First-principles data

## PdMn2Sc3Ge3(010) slab [Amm2, orthorhombic], 5.6 Å thick film
hybrid DFT (HSE06) results
remark: not the ground state; doubtful: it includes the strain energy of another functional's geometry
surface energy per unit area: 1.7 J/m2

## calcium dioxide(001) slab [Immm, orthorhombic], 9.1 Å thick film
SCAN+rVV10 results
ionisation energy: 4.1 eV

## Ti2ZrSe6, freestanding sheet
DFT-PBEsol results
work function: 5.4 eV

## Al3PtFe2 [P4/mmm, tetragonal]
SOGGA results
electronic density of states near the Fermi level (within about 0.2 eV): 0.728 states/eV per atom
spin polarisation of the electronic states near the Fermi level: -44.49 %
largest single-site spin moment (m_max): 0.298 μ_B

## WTaN(10-10) slab [P31m, trigonal], 4.5 Å thick film
DFT (r2SCAN) results
surface energy per unit area: 2.7 J/m2

## CuPd5AuSn [Amm2]
mBEEF results
remark: doubtful: it includes the strain energy of another functional's geometry
ΔH_f: -0.3 eV atom⁻¹

## Ga9Ag3Sr [P-1, triclinic], neutral Va_Ga (10-fold site), vs. pure elements, 26 atoms/cell
DFT-PBEsol results
E_form: 0.0 eV

## Ta3ZrC4 [R-3m, rhombohedral], neutral Va_Ta (site 2 of 2), vs. pure elements, 32 atoms/cell
DFT-PBEsol results
E_form: 4.8 eV

## InHgPSe(11-20) slab [R3m, rhombohedral], 12.6 Å thick film
hybrid DFT (HSE06) results
calculated direct band gap: 1.357 eV

## Ga2IrLa5(100) slab [Pbam, orthorhombic], 7.9 Å thick film
DFT-PBEsol results
work function: 2.6 eV

## Si2GeSn [P-3m1, trigonal], neutral Si_Sn, supercell size: 32 atoms
DFT-PBEsol results
electronic density of states near the Fermi level (within about 0.4 eV): 0.073 states/eV per atom

## ZnKSb(11-20) slab [P-6m2, hexagonal], 9.0 Å thick film
hybrid DFT (HSE06) results
surface energy per unit area: 0.4 J/m2

## CaGe2O5 [P-1, triclinic], C_O (site 4 of 5), with 10% carbon
hybrid DFT (HSE06) results
a: 5.351 Å
unit-cell edge length b: 5.701 Å
unit-cell parameter c: 7.013 Å
mean dopant–neighbour distance over the 2 closest atoms: 1.918 Å
volume change per atom: 2.459 %

## CaBa7 [Fm-3m, cubic], Hf_Ca, 1-in-4 replacement
DFT (r2SCAN) results
remark: doubtful: a missing or small moment may come from starting with too little spin, or none
electronic density of states near the Fermi level (within about 0.4 eV): 1.708 states/eV per atom

## CeOsSi3 [I4mm], (100) surface, 10.4 Å film
r2SCAN+rVV10 results
electronic density of states near the Fermi level (within about 0.2 eV): 0.909 states/eV per atom

## W3Mo [Fm-3m]
HISS results
remark: doubtful
electronic density of states near the Fermi level (within about 0.4 eV): 0.297 states/eV per atom

## Mo3Ta3S5NSe6, freestanding sheet, pair in the middle configuration
DFT (LDA) results
remark: doubtful: it includes the strain energy of another functional's geometry
pair interaction energy (negative = attractive): -0.371 eV

## Zn6Cu4PdNi [I4/mmm, tetragonal]
DFT (r2SCAN) results
remark: doubtful: the cell and its end members may not have kept one structure
ΔH_mix relative to NiCu2Zn3 (P4/mmm) and PdCu2Zn3 (P4/mmm): 10.96 meV per atom

## SnAu4Sr2Ge3 [P-4m2, tetragonal]
DFT (r2SCAN) results
a: 4.530 Å
unit-cell parameter c: 10.91 Å
theoretical density: 9.643 g/cm^3
average nearest-neighbor distance ⟨d_NN⟩: 2.774 Å
average distance between Au and its 4 nearest neighbours: 2.670 Å

## Ga3In3As2Sb4 [P3m1, trigonal], neutral As_Ga (site 1 of 3), supercell size: 36 atoms
DFT (LDA) results
remark: doubtful
net spin magnetic moment per cell: 0.300 μ_B
largest single-site spin moment (m_max): 0.051 μ_B

## paratellurite (tellurium(IV) oxide)
hybrid DFT (HSE06) results
calculated widest DOS gap near the Fermi level E_F: 4.145 eV
calculated HOMO-LUMO gap: 4.145 eV
experimental value: optical gap = 3.75 eV (α)

## PdTiSi [Pnma, orthorhombic], Pt_Pd, 1-in-8 replacement
DFT (r2SCAN) results
a: 6.338 Å
unit-cell edge length b: 3.770 Å
unit-cell parameter c: 7.382 Å
mean dopant–neighbour distance over the 12 closest atoms: 2.748 Å
volume change per atom: 0.013 %

## Nb14WZn [P4/mmm], neutral Zn-on-Nb antisite (site 2 of 5), 32-atom cell, from the pure elements
hybrid DFT (HSE06) results
remark: doubtful: it includes the strain energy of another functional's geometry
E_form: -0.1 eV

## IrSr2Ge(010) slab [Amm2, orthorhombic], 11.8 Å thick film
DFT-PBEsol results
calculated E_gap: 0.0 eV

## Pd3SrSi [P4/nmm, tetragonal], neutral Va_Sr, supercell size: 40 atoms
DFT (LDA) results
electronic density of states near the Fermi level (within about 0.4 eV): 0.422 states/eV per atom

## Nb4N5(110) slab [I4/m, tetragonal], 19.3 Å thick film
DFT (r2SCAN) results
electronic density of states near the Fermi level (within about 0.2 eV): 0.195 states/eV per atom

## CaNiAsN [P4/nmm], (100) surface, 3.7 Å film
BEEF-vdW results
electronic density of states near the Fermi level (within about 0.2 eV): 0.182 states/eV per atom

## scheelite-type hafnium germanate(101) slab, 8.8 Å thick film
vdW-DF3-opt1 results
ionisation energy: 6.3 eV

## Cu2AgNi(11-20) slab [R3m, rhombohedral], 7.9 Å thick film
hybrid DFT (HSE06) results
magnetization M: 0.2 Bohr magnetons per atom

## NiAgRb2F6(110) slab [Fm-3m, cubic], 11.9 Å thick film
optB88-vdW results
electronic density of states near the Fermi level (within about 0.2 eV): 0.135 states/eV per atom
spin polarisation of the electronic states near the Fermi level: 99.99 %
largest single-site spin moment (m_max): 0.990 μ_B

## La3Pt2NiSn3, (10-10) film, about 13 Å thick (on the ordered crystal's own axes)
rVV10 results
work function: 3.2 eV

## SnNiBa [P2_13, cubic]
hybrid DFT (HSE06) results
calculated E_gap: 0.0 eV